Computed values

ZnCaSi(11-20) (space group P63/mmc, #194), 10.4 Å film / r²SCAN+rVV10 / ionization potential (IP) 4.1 eV
Cs3H2F(100) (space group I4/mmm, #139), 8.7 Å film / LDA / ionization potential (IP) 2.5 eV